## Al3 Cu2 Ta3 (space group P3m1, no. 156)
DFT-PBEsol results
near-Fermi-level density of states (DOS, window half-width ≈ 0.2 eV): 0.420 states/eV per atom
arithmetic mean of the Voigt and Reuss shear moduli: 55.47 GPa
Young's modulus (Voigt–Reuss–Hill average): 146.3 GPa
elastic stiffness coefficient c11: 221.6 GPa
elastic stiffness coefficient c12: 130.6 GPa
elastic stiffness coefficient c13: 58.11 GPa